Crystal	Space group	System	Theory	Result
monoclinic Cd3S2Se	Cm, no. 8	-	GGA-PBEsol	unit-cell parameter a 15.43 Å; unit-cell parameter b 4.181 Å; lattice constant c 9.945 Å
monoclinic ZrSnSe4	P2/m, no. 10	I on the Se site (next to 2 Sn and 1 Zr), 1 of 16 replaced	PBE+D3(BJ)	unit-cell parameter a 6.150 Å; unit-cell parameter b 3.787 Å; lattice constant c 6.736 Å; avg. dopant–NN distance (3 neighbors) 3.038 Å; volume change per atom 3.946 %
orthorhombic dimolybdenum carbide	-	W on the Mo site, 6.25% W substitution	LDA	unit-cell parameter a 4.687 Å; unit-cell parameter b 5.973 Å; lattice constant c 5.149 Å; avg. dopant–NN distance (3 neighbors) 2.086 Å; volume change per atom 0.047 %
orthorhombic CoNiGeSi	Pmn21, no. 31	-	GGA-PBEsol	unit-cell parameter a 3.226 Å; unit-cell parameter b 5.258 Å; lattice constant c 5.797 Å; mass per unit volume 7.374 g/cc; average nearest-neighbor distance ⟨d_NN⟩ 2.285 Å; min. internuclear distance 2.244 Å